Formula & Case & Theory & Remark & Core-level N 1s binding-energy shift (relative to N bonded to 2 C and Ga in gaseous Ga(NMe2)3) [eV] \\
\hline
(101) face of alpha-cristobalite SiO2 carrying 4.9 hydroxyls per square nanometre as single silanols & N atom (bonded to 2 C and Ga; accepting an H bond from O; one of 2 alike) of intact adsorbed Ga(NMe2)3, coverage 0.61 per nm² & PBEsol ΔSCF on r2SCAN+rVV10 geometries & not checked against measurements; at best metastable, as a reacted form is lower & 0.51 \\